First-principles data

According to r²SCAN + T-matrix and Boltzmann transport, B on C's site in 4H-SiC [P63mc] (4H polytype, quasi-cubic (k) C site, neutral, 1 unpaired electron, 1e20 defects/cm³) (remark: this method missed its lab check; leaves out scattering by the defect's spin or reorientation; rough, as its electronic state depends on the k-points; the force constants are rough) has a lattice thermal conductivity at 300 K (perpendicular to c) of 214 W/(m K) and a lattice thermal conductivity at 300 K (along c) of 211 W/(m K).
According to HSE06 (partly with r²SCAN force constants) + T-matrix and Boltzmann transport, a substitutional Pd dopant in carbon (C) [Fd-3m, cubic] (charge -1, 3 unpaired electrons, no free-carrier scattering) (remark: the same calculation in r2SCAN missed its lab check on dopants that give free carriers; leaves out scattering by the defect's spin or reorientation; from a small supercell, whose images affect the defect strongly) has a lattice thermal conductivity at 300 K (1e17 defects/cm³) of 2580 W/(m K), a lattice thermal conductivity at 300 K (1e18 defects/cm³) of 2400 W/(m K), a lattice thermal conductivity at 300 K (1e19 defects/cm³) of 1660 W/(m K) and a lattice thermal conductivity at 300 K (1e20 defects/cm³) of 549 W/(m K).
At the PBEsol (partly with r²SCAN force constants) + T-matrix and Boltzmann transport level, a vacant Ga lattice site in monoclinic gallium oxide (tetrahedral Ga site, charge -3, no free-carrier scattering, averaged over directions) (remark: the same calculation in r2SCAN missed its lab check on dopants that give free carriers; the defect's scattering is probably a little low; the change in the bonds probably reaches beyond the atoms calculated; a lower structure may have been missed; this charge state may not be the stable one) shows a lattice thermal conductivity at 300 K (1e17 defects/cm³) of 17.0 W/(m K), a lattice thermal conductivity at 300 K (1e18 defects/cm³) of 16.9 W/(m K), a lattice thermal conductivity at 300 K (1e19 defects/cm³) of 16.2 W/(m K), a lattice thermal conductivity at 300 K (1e20 defects/cm³) of 12.3 W/(m K) and a lattice thermal conductivity at 300 K (1e21 defects/cm³) of 5.80 W/(m K).
At the r²SCAN + T-matrix and Boltzmann transport level, substitutional Sb on the Al site in wurtzite aluminum nitride [P6₃mc, hexagonal] (neutral, averaged over directions) (remark: this method missed its lab check) shows a lattice thermal conductivity at 300 K (1e17 defects/cm³) of 341 W/(m K), a lattice thermal conductivity at 300 K (1e18 defects/cm³) of 320 W/(m K), a lattice thermal conductivity at 300 K (1e19 defects/cm³) of 240 W/(m K), a lattice thermal conductivity at 300 K (1e20 defects/cm³) of 102 W/(m K) and a lattice thermal conductivity at 300 K (1e21 defects/cm³) of 26.9 W/(m K).
At the HSE06 (partly with r²SCAN force constants) + T-matrix and Boltzmann transport level, Fe on Zn's site in ZnInGaO4 [R3m] (ordered model, charge +1, 5 unpaired electrons, no free-carrier scattering, 1e20 defects/cm³, averaged over directions) (remark: the same calculation in r2SCAN missed its lab check on dopants that give free carriers; the defect's scattering is probably a little low; leaves out scattering by the defect's spin or reorientation; the real, disordered material conducts heat much less well) shows a lattice thermal conductivity at 300 K (with only the defect's force-constant change) of 24.5 W/(m K).
At the HSE06 (partly with r²SCAN force constants) + T-matrix and Boltzmann transport level, substitutional Cl on the O site in sapphire (alumina) (charge +1, no free-carrier scattering, averaged over directions) (remark: the same calculation in r2SCAN missed its lab check on dopants that give free carriers; the defect's scattering is probably a little low) shows a lattice thermal conductivity at 300 K (1e17 defects/cm³) of 37.3 W/(m K), a lattice thermal conductivity at 300 K (1e18 defects/cm³) of 37.3 W/(m K), a lattice thermal conductivity at 300 K (1e19 defects/cm³) of 36.7 W/(m K), a lattice thermal conductivity at 300 K (1e20 defects/cm³) of 32.2 W/(m K) and a lattice thermal conductivity at 300 K (1e21 defects/cm³) of 20.3 W/(m K).